Simulation summary

PW91 run on TiV2Si6 (C222) finished: volume = 13.3 Å³/atom